When an O atom (neighbours Ga at 1.91 Å (which has 5 O), In at 2.10 Å (5 O), In at 2.17 Å (6 O); 2.4 Å from the defect) at an O vacancy holding one H (charge +1; as H on metal; the missing O was bonded to 1 In and 3 Ga; nearest metals Ga at 2.0 Å, Ga at 2.3 Å, Ga at 2.4 Å, In at 2.5 Å and Ga at 3.7 Å) in amorphous InGaZnO4 is calculated with HSE06 on r²SCAN geometries (remark: such values missed their lab check; a learned potential made the glass), the quadrupole coupling C_Q of ¹⁷O is 6.55 MHz and the field-gradient asymmetry η is 0.17. When the N_Si defect in beta-silicon nitride (P63/m) (charge -2, spin 1/2, about C1 symmetry, nucleus: Si with 4 N at 1.72 to 1.78 Å, 2.6 Å from the atom with the most spin) is calculated with hybrid DFT (HSE06) (remark: the isotropic part lacks core polarization), the isotropic ²⁹Si hyperfine coupling a is 4.28 MHz and the axial ²⁹Si hyperfine coupling b (A∥ = a + 2b) is -0.77 MHz. When gaseous MgH(OEt)⁺ (doublet, cation of: ethoxohydridomagnesium) is calculated with ωB97X-D3(BJ), the Hirshfeld charge on the Mg atom is 0.82 e, the Hirshfeld charge on the lone H on the central Mg is -0.17 e, the Hirshfeld charge on the ethoxo ligand is 0.35 e, the Hirshfeld spin population on the Mg atom is 0.02, the Hirshfeld spin population on the lone H on the central Mg is 0.00 and the Hirshfeld spin population on the ethoxo ligand is 0.98. We ran r²SCAN + transition-state theory with a kT/h prefactor on a threefold-coordinated As with a dangling bond, bonded to one As, one Ga and one In, near the interface of Al2O3 on the As-terminated In0.5Ga0.5As(001) surface (1.4 Å into the In0.5Ga0.5As from interface 2, the lower As-terminated (001) face of In0.5Ga0.5As against Al2O3, total charge -1, reaction: As-H + H in a bond of the channel → bare As + H2) (remark: one path at one site in one model; the bonds that change differ from those named; not checked against measurements) and found that its log10 of the zero-point-corrected forward rate per second (at 125 °C) is -0.9, its log10 of the zero-point-corrected forward rate per second (at 400 °C) is 5.0, its log10 of the zero-point-corrected reverse rate per second (at 125 °C) is -1.4 and its log10 of the zero-point-corrected reverse rate per second (at 400 °C) is 4.7. We ran r²SCAN-D4//ωB97X-D3(BJ) on the Ir(O)H + H⁻ channel of DEA to gaseous Ir(O)H2 (remark: not checked against measurements) and found that its thermochemical threshold energy at 0 K is 2.25 eV. When AlMe2Cl adsorbed on dried amorphous SiO2, with strained, exposed Si and 1.4 free OH per nm² (coverage 0.69 per nm², intact) is calculated with ωB97M-V//r²SCAN+rVV10 (remark: the same calculation in r2SCAN+rVV10 missed its lab check; one small patch, and a learned potential made the glass; the surface is metastable, as it has a lower form; at best metastable, as a reacted form is lower in r2SCAN+rVV10), the adsorption energy (against half a free [AlMe2Cl]2 molecule) is -1.06 eV. We ran ωB97M-V/SMD//B3LYP-D4 with no outer waters on aqueous [Co(C6H4N3)(H2O)5]²⁺ (octahedral, quintet, ligand bound by 1 ring N; ligand, in any protonation state: benzotriazole) (remark: a ligand is largely a radical, so the oxidation state is only formal) and found that its HOMO energy is -9.886 eV, its LUMO energy (may be a diffuse state) is -3.540 eV, its continuum solvation energy is -773.1 kJ/mol and its dipole moment (about the center of mass) is 7.19 D. When an O atom (bonded to H and O; one of 2 alike) of gaseous hydrogen peroxide (H2O2) (isolated molecule) is calculated with RPBE ΔSCF on r²SCAN+rVV10 geometries, the core-level O 1s binding energy (from the vacuum level, calibrated to one measured line) is 540.85 eV and the core-level O 1s binding-energy shift (relative to O bonded to 2 H in gaseous H2O) is 0.95 eV. When Pd_6 on fully CH3-terminated Si(111) (one CH3 on each top Si atom) (lowest form found, unreacted with the surface) is calculated with rev-vdW-DF2 (remark: the same calculation in r2SCAN+rVV10 missed its lab check; may include a change of the surface itself; an atom lies within the surface; rests on an intact structure that is metastable against reacting with the surface), the energy per atom relative to the bulk metal is 1.82 eV, the binding energy per atom against free atoms (positive if bound) is 2.20 eV and the energy to split into adsorbed clusters of 3 and 3 atoms is 3.00 eV. We ran ωB97M-V//ωB97X-D3(BJ) on F atom loss from gaseous WF3Cl3 to form WF2Cl3 (remark: not checked against measurements) and found that its bond dissociation energy at 0 K is 3.93 eV. We ran PBE0-D3(BJ)//ωB97X-D3(BJ) on gaseous NiF (name: nickel monofluoride) (remark: not checked against measurements; a ground state's spin is unsure) and found that its adiabatic electron affinity is 1.52 eV. We ran ωB97M-V//r²SCAN+rVV10 on the reaction Ni* + 2 F* + HCl(g) → Ni vacancy + NiFCl(g) + HF(g) at a top Ni atom (originally bonded to 5 F) on (110) facet of NiF2 (1.20 nm² cell) (remark: r2SCAN+rVV10 missed its lab check on which materials etch) and found that its overall reaction energy per atom removed is 5.08 eV.